{"formula": "Co(CO)3(NO)* → Co(CO)3* + NO* on Si-terminated CoSi2(111)", "xc": "optB88-vdW//rev-vdW-DF2", "remark": "the same calculation in rev-vdW-DF2 missed its lab check; the path may rise further; only an estimate, as no saddle converged", "E_a from the adsorbed reactant [eV]": 0.48, "E_TS relative to the gas-phase reactant [eV]": -0.03}
{"formula": "TiN (100), bare", "case": "RuO4 adsorbed on a full inhibitor layer of butylphosphonic acid (bound by BuPO3H2 → PC4H10O3* + ½ H2; 5.6 per nm²), supercell area of 1.78 nm²", "xc": "r2SCAN+rVV10", "remark": "the adsorbed precursor is ionized, so this holds only at about one per cell", "shortest oxygen–hydrogen distance, from the molecule to an inhibitor [Å]": 2.27, "elevation of the precursor's Ru above the highest non-hydrogen atom of the undisturbed layer [Å]": 2.2, "net charge of the adsorbed molecule by Bader charge analysis [e]": -0.48}
{"formula": "bare W(110)", "case": "reaction C5H13O2Si* + H2 → C5H14O2Si + H* at a full inhibitor layer of trimethoxy(propyl)silane (bound by Si(nPr)(OMe)3 → SiC5H13O2* + CH2O* + ½ H2; 2.0 per nm²), 1.48 nm² cell", "xc": "rev-vdW-DF2//r2SCAN+rVV10", "remark": "r2SCAN+rVV10 missed its lab check on layers' densities and losses; the reference surface relaxed to a lower form", "final-state energy with products adsorbed, relative to reactants at infinite separation [eV]": -0.13, "reaction energy to the fully separated products, referenced to the separated reactants [eV]": 1.20, "desorption energy of the gaseous by-product [eV]": 1.33}
{"formula": "the reaction SiBrCl2* → SiCl2* + Br* on Si-terminated tetragonal MoSi2(112)", "xc": "harmonic transition-state theory on r2SCAN+rVV10//rev-vdW-DF2", "remark": "the same calculation in rev-vdW-DF2 missed its lab check on barriers", "log10 of the forward rate coefficient in s⁻¹ at 200 °C": 10.0, "log10 of the forward rate coefficient in s⁻¹ at 300 °C": 10.4, "log10 of the forward rate coefficient in s⁻¹ at 400 °C": 10.7, "log10 of the reverse rate coefficient in s⁻¹ per surface site at 300 °C, for unit coverages of the reacting species": 6.7}
{"formula": "aqueous cleavage of the Si-O bond of Si(OSi(OH)3)(OH)2-OSi(OH)3 (a cluster model of SiO2) by acid hydrolysis with H3O⁺", "case": "extra explicit waters: 3, etchant: 1 M, mechanism: associative", "xc": "LC-ωPBE-D3(BJ)/SMD//B3LYP-D4", "remark": "this method missed its lab check; probably too high, as the hydronium must stay beside the bond", "overall free-energy barrier ΔG‡ (25 °C, largest climb from the reactants or any earlier minimum) [kJ/mol]": 85.0, "lg(k/s⁻¹) per bond from Eyring theory at 25 °C and c(etchant) = 1 mol/L": -2.1}
{"formula": "wurtzite InN", "sg": "P63mc", "case": "Si on In's site", "xc": "DD-RSH-CAM + a hydrogenic model with r2SCAN's band mass", "remark": "an unsure finite-size correction; this method missed its lab check", "E(+1/0) - E_VBM [eV]": 0.68, "E_CBM - E(+1/0) [eV]": 0.00}
{"formula": "polar orthorhombic (Pca21) ZrO2 with Al on 3.12% of the cation sites and Ta on 3.12% of the cation sites", "case": "stress-free, one quasi-random Zr30AlTaO64 cell", "xc": "r2SCAN+rVV10", "mass per unit volume [g/cm^3]": 6.116, "effective polar optical phonon frequency [cm-1]": 303}
{"formula": "isolated neutral F–Hf diatomic system", "case": "lowest of the calculated electronic states", "xc": "scalar-relativistic r2SCAN", "excitation energy from the lowest to the next electron configuration found at 0.4 Å [eV]": 0.45, "excitation energy from the lowest to the next electron configuration found at 0.45 Å [eV]": 0.57, "excitation energy from the lowest to the next electron configuration found at 0.7 Å [eV]": 0.24, "excitation energy from the lowest to the next electron configuration found at 0.8 Å [eV]": 0.74, "excitation energy from the lowest to the next electron configuration found at 0.9 Å [eV]": 0.69, "excitation energy from the lowest to the next electron configuration found at 1 Å [eV]": 0.20}
{"formula": "diffusion of the pair of substitutional S and a vacancy on Ni sites in bulk CsCl-type NiAl", "xc": "r2SCAN", "remark": "not checked against measurements", "migration energy (E_m) [eV]": 2.88}
{"formula": "bare anatase TiO2(101)", "case": "Hf atom (in Cl2Hf; bonded to 2 Cl, and to 4 O of the surface) of the adsorbed product of the step HfCl3* → HfCl2* + Cl* (earlier: HfCl4 dissociates at its bond to Cl), coverage 0.86 per nm²", "xc": "r2SCAN ΔSCF on r2SCAN+rVV10 geometries", "remark": "its lab check passed, but had no case like this; its calibration, in a metal, may not carry over; the product may have lower forms; less sure for a transition metal in a compound", "Hf 4f7/2 core-electron binding energy (CEBE) from the adsorbate-free substrate's vacuum level on a scale anchored to one measured line [eV]": 22.25}
{"formula": "orthorhombic nickel monosilicide", "sg": "No. 62", "case": "free-standing (010) nanofilm (thickness 0.67 nm), thickness: 4 atomic layers, adsorbate: O (ordered, top side only), coverage: 3.5 atoms/nm²", "xc": "r2SCAN", "remark": "this method missed its lab check on elements' work functions", "WF (avg. of top and bottom faces) [eV]": 4.88}
{"formula": "zinc-blende Ge0.5Si0.5", "case": "N(i) center, ordered approximant, net defect charge -1 e, e-ph scattering omitted", "xc": "r2SCAN + T-matrix and Boltzmann transport", "remark": "this method missed its lab check on dopants that give free carriers; the real, disordered material conducts heat much less well", "κ_lat(300 K) at a defect concentration of 1×10¹⁷ cm⁻³ [W/(m·K)]": 127, "300 K lattice thermal conductivity at a defect density of 1E18 cm-3 [W/(m·K)]": 124, "300 K lattice thermal conductivity at a defect density of 1E19 cm-3 [W/(m·K)]": 102, "phonon thermal conductivity at room temperature and a defect density of 1 × 10²⁰ cm⁻³ [W/(m·K)]": 51.7, "κ_L at room temperature with 1 × 10²¹ defects/cm³ [W/(m·K)]": 18.9}
{"formula": "C-type scandium oxide", "case": "Cr(i) center", "xc": "DD-RSH-CAM", "remark": "a lower state may be missing; this method missed its lab check on levels", "zero-phonon line for hole capture in charge state +2 [eV]": 4.15, "E_rel (h⁺ capture at q = +2) [eV]": 1.84, "mean phonon energy ħω for hole capture at q = +2 [meV]": 66, "lower-bound Huang-Rhys factor for capture of a hole by the defect with charge +2": 28.1, "classical barrier for nonradiative hole capture in charge state +2 [eV]": 0.72, "vertical emission energy for radiative hole capture by the +2 state [eV]": 2.31}
{"formula": "polar o-Hf0.5Zr0.5O2 with 6.25% of the cations replaced by Cd and 3.12% of the O sites left vacant as compensation", "case": "zero stress, single Hf15Zr15Cd2O62 SQS, homogeneous polarization switching via Pbcm, O ions crossing the cation planes", "xc": "r2SCAN+rVV10", "remark": "not checked against measurements", "ferroelectric switching barrier [meV per formula unit]": 142.8, "E_reversed − E_initial (dopants fixed in place) [meV per formula unit]": 1.5, "P_s along c (ΔP/2) [μC/cm²]": 63.0}
{"formula": "cyclo[C(CH2CH3)(O)CHCHCHCH](ads) + O(ads) → cyclo[C(CH2CH3)(O)CHCCHCH](ads) + OH(ads) on Ir(211)", "xc": "optB88-vdW//rev-vdW-DF2", "remark": "the same calculation in rev-vdW-DF2 missed its lab check", "reaction barrier referenced to the separately adsorbed reactants [eV]": 2.11}
{"formula": "layered hexagonal (held flat) AlN with Sc on 16.7% of the cation sites", "case": "clamped to the wurtzite phase's (0001) plane at +3% biaxial strain, one quasi-random Al40Sc8N48 cell", "xc": "HSE06 on r2SCAN+rVV10 geometries", "remark": "not checked against measurements", "relative energy with respect to the wurtzite film [meV per formula unit]": 134.3}
{"formula": "zinc-blende aluminum antimonide", "case": "Te(Sb) center, charge +1, defect conc. 1E20 cm-3, w/o free-carrier scattering", "xc": "PBEsol (partly with r2SCAN force constants) + T-matrix and Boltzmann transport", "remark": "the same calculation in r2SCAN missed its lab check on dopants that give free carriers", "κ_L (300 K, defect mass perturbation only) [W/(m·K)]": 40.6}
{"formula": "Sn-doped m-HfO2 (P21/c), 25 cat% Sn", "case": "zero external stress, random alloy modelled by one Hf24Sn8O64 SQS", "xc": "LDA", "remark": "not checked against measurements", "pseudocubic lattice parameter, shortest axis [Å]": 5.064, "b_pc (a_pc ≤ b_pc ≤ c_pc) [Å]": 5.110, "longest pseudocubic lattice constant [Å]": 5.260}
{"formula": "TiO2:Mg (rutile, 1 Mg_Ti + 1 V_O in 8 f.u.)", "case": "SnO2-clamped (110) epitaxial film, most stable arrangement identified, space group P1, ideal rutile axis convention with a ≤ b, fixed-strain monodomain values at 0 K", "xc": "PBEsol", "remark": "the same calculation in r2SCAN+rVV10 missed its lab check; for one orientation of the dopants; the cell is polar, so this may be a frozen ferroelectric's response; undoped rutile TiO2 comes out much too soft", "smallest principal component of the static permittivity tensor": 27.5, "intermediate principal static relative permittivity": 32.6, "largest principal component of the total (electronic + ionic) static dielectric tensor": 53.7}
{"formula": "a-Al2O3 with OH coverage of 7.2 nm⁻²", "case": "Hf atom (bonded to 4 I, and to 3 O of the surface) of intact adsorbed HfI4, adsorption density 0.90 nm⁻²", "xc": "HSE06 ΔSCF on r2SCAN+rVV10 geometries", "remark": "its lab check passed, but had no case like this; one small patch, and a learned potential made the glass; the surface is metastable, as it has a lower form; its calibration, in a metal, may not carry over; a bond of the surface opens; less sure for a transition metal in a compound", "Hf 4f7/2 core-electron binding energy (CEBE) from the adsorbate-free substrate's vacuum level on a scale anchored to one measured line [eV]": 21.85}
{"formula": "diamond cubic silicon", "case": "(As(Si)–F(i)) defect complex, charge +1, spin 1/2, about Cs symmetry, nucleus: F with 2 Si at 1.73 to 1.84 Å, part of the defect, 1.84 Å from the atom with the most spin", "xc": "HSE06", "remark": "this charge is never the stable one; probably depends on the cell's size", "spin-up minus spin-down electron count in the atom's Voronoi cell [electrons]": 0.024, "spin-up minus spin-down s occupation in the atom's PAW sphere [electrons]": 0.002, "spin-up minus spin-down p occupation in the atom's PAW sphere [electrons]": 0.001}
{"formula": "isolated neutral P–Cs diatomic system", "case": "for the lowest-energy unrestricted determinant found", "xc": "scalar-relativistic Hartree-Fock", "remark": "unlike r2SCAN's", "net unpaired electron count at an internuclear distance of 0.6 Å": 4}
{"formula": "amorphous SiO2 with 4.1×10¹⁴ OH/cm²", "case": "reaction O-H* + HfI4 → O-HfI3* + HI at a full inhibitor layer of (dimethylamino)trimethylsilane (bound by SiMe3(NMe2) + H* → SiC3H9* + C2H7N; 2.8 per nm²), at a gas pressure of 10 Pa, in a 1.45 nm² simulation cell", "xc": "transition-state theory on optB88-vdW//r2SCAN+rVV10", "remark": "not checked against measurements; an unconfirmed saddle; one patch of a glass that a learned potential made; the slab has a lower form; with estimated vibrations", "Arrhenius activation energy for reaction from the adsorbed state (250 °C) [eV]": 1.95, "log10 k_fwd (k_fwd in s⁻¹, adsorbed reactant) at 250 °C": -5.8, "lg(k_rev/s⁻¹), T = 250 °C": 8.9, "decadic logarithm of the reaction probability per incident molecule at 250 °C": -18.6}
{"formula": "beta-Si3N4 (0001) surface, 6.0 NH2/nm² + 6.0 NH/nm²", "case": "reaction N-W(NtBu)2(NMe2)* + NH3 → N-W(NtBu)2(NH2)* + HNMe2 (co-reactant's ligand exchange; following N-H* + W(NtBu)2(NMe2)2 → N-W(NtBu)2(NMe2)* + HNMe2; the grafted W is bonded to one NH of the surface), surface supercell of 1.50 nm²", "xc": "r2SCAN+rVV10", "remark": "not checked against measurements", "reactant adsorption energy (negative if bound) [eV]": -0.36, "reaction energy with both reactants and products at infinite separation [eV]": 0.33, "reaction energy from separated reactants to separated products, best site found [eV]": 0.25, "reaction energy ΔE, separated reactants → adsorbed products (before desorption) [eV]": -0.14, "desorption energy of the gaseous product [eV]": 0.47}